We ran r2SCAN on Ti2SeS (Pmm2, orthorhombic) and found that its mean Fermi velocity ⟨vF⟩ is 2.439 10⁵ m/s.
We ran PBEsol on thorium monosilicide (P6_3/mmc, hexagonal) ([0001] axis strained uniaxially by -3%) and found that its mean Fermi velocity ⟨vF⟩ is 2.592 10⁵ m/s and its σ_uniaxial (tensile > 0) is -5.833 GPa.